Computed values

According to HSE, AlB5N6 (space group P3m1) (at a pressure of 2.5 GPa) has a calculated Eg (direct) of 6.396 eV.